DFT results

SmCoSi2 (space group Cmcm), (111) surface, no spin by r2SCAN -> vacuum work function 4.14 eV
Mn₄Pd₂Cu₂N (1 1 4) surface (space group #139) by r2SCAN -> vacuum work function 4.64 eV
NaMn₄N₄ (1 3 0) surface (space group #87) by r2SCAN -> vacuum work function 3.49 eV
D03 Fe₃Ni (2 1 1) surface by r2SCAN -> vacuum work function 4.21 eV
HfTa2W2B4C3 (space group P-6m2), (11-20) surface by PBEsol -> vacuum work function 4.54 eV
Zr₂Re₃Zn (0001) surface (space group #194) by r2SCAN -> vacuum work function 3.57 eV
LaThCo₄B₄ (1 1 0) surface (space group #22), ISPIN = 1 by r2SCAN -> vacuum work function 3.78 eV
CaIn₂Sb₂ (101̄1) surface (space group #166) by r²SCAN+rVV10 -> vacuum work function 3.94 eV
FeNi₅Ge₂ (1 0 3) surface (space group #141) by r2SCAN -> vacuum work function 4.78 eV
Y₂Mn₃Ga (101̄7) surface (space group #166) by r2SCAN -> vacuum work function 3.39 eV
TaNiB (1 5 0) surface (space group #63), ISPIN = 1 by r2SCAN -> vacuum work function 4.68 eV
ZrMnPd₆ (1 1 2) surface (space group #123) by r2SCAN -> vacuum work function 4.59 eV
Mn3Ir4Ge (space group P-6m2), (11-20) surface by r2SCAN -> vacuum work function 4.16 eV
TiCrIr₂ (1 0 2) surface (space group #139) by r2SCAN -> vacuum work function 4.11 eV
lautite (CuAsS), (2 0 1) surface plane by r2SCAN -> vacuum work function 4.61 eV
YOsAl (space group Imma), (301) surface by r2SCAN -> vacuum work function 3.39 eV